PBEsol run on α-quartz germanium dioxide in P3221, (0001) facet, 5.7 Å thin film finished: mean distance to the nearest neighbour = 1.701 Å, distance between the film's outermost nuclei = 4.825 Å, shortest distance between two atoms = 1.632 Å
LDA run on tetragonal germanium disulfide in P42/nmc (remark: doubtful: it includes the strain energy of another functional's geometry) finished: energy of formation = -0.37 eV per atom [measured: GeS2 (phase not stated): formation enthalpy = -125.4 kJ/mol (298 K)]
PBE+D3(BJ) run on HfSTe in P3m1 finished: energy of formation = -1.24 eV per atom
SCAN run on rhombohedral Sc2CO in R-3m, neutral scandium vacancy (V(Sc)), cell size N_atoms = 28 finished: density of states within about 0.4 eV of the Fermi level = 0.310 states/eV per atom
LDA run on tetragonal magnesium indium sulfide in I41/amd, arsenic incorporated on the sulfur sublattice (As(S)), on 1 of 16 sublattice sites (remark: doubtful) finished: net spin moment of the cell = 0.221 μB, largest spin moment on one atom = 0.054 μB
PBE run on rhombohedral Li2TaNbO6 in R3 finished: mean electronic relative permittivity = 5.220, long-wavelength refractive index (mean over directions) = 2.285, birefringence (extraordinary less ordinary index) = -0.015
LAK run on orthorhombic Al3PAs2 in Imm2, (010) facet, 12.0 Å thin film (remark: doubtful: it includes the strain energy of another functional's geometry) finished: surface energy = 0.90 J/m²
r²SCAN run on hexagonal Nb6AlSiC4 in P-6m2 finished: density of states within about 0.4 eV of the Fermi level = 0.363 states/eV per atom
PET-OMat-S (machine-learned potential) run on rhombohedral ZrGe3Si2N8 in R-3m, neutral nitrogen vacancy (V(N)) (next to 3 Ge and 1 Si), supercell size: 28 atoms, reference: pure elements finished: defect formation energy = 2.18 eV
HSE06 run on monoclinic Sc2In3AlN6 in C2/m, (010) facet, 14.4 Å thin film finished: ionization potential = 4.33 eV
PBE run on tetragonal Ge4SnSiN8 in I-4 (remark: doubtful) finished: energy of formation = 0.00 eV per atom
PBE+D3(BJ) run on rhombohedral NbSTe in R3m, nanosheet, 3L (remark: doubtful) finished: work function = 4.90 eV
HSE06@PBE run on tetragonal germanium monoxide in P4/nmm, nanosheet, 3L finished: ionization potential = 5.33 eV
PBE run on TlF-I in P4/nmm, sheet, 4 layers finished: mean electron mass = 0.33 electron masses
PBE run on tetragonal rutile tin dioxide, (001) facet, 8.0 Å thin film (remark: doubtful: it includes the strain energy of another functional's geometry) finished: surface energy = 1.81 J/m²
EAM (force field) run on triclinic Fe2Pt2NiPd in P1 finished: bulk modulus = 199 GPa